Calculated properties

Formula	Case	Method	Remark	Mean ΔE_rxn from zero up to this coverage [eV]	Mean differential reaction energy over the coverage step from 0.7 per nm² to this coverage [eV]
Si(111) surface, reconstructed (2×2) with adatoms and rest atoms and initially bare, after adsorbing 2.0 HF per square nanometre	reaction HF(g) → HF(surface, split or whole), 1.53 nm² cell	r²SCAN+rVV10	this method missed its lab check on metals; a rebuilt layer, which a real surface needn't reach	-3.22	-3.22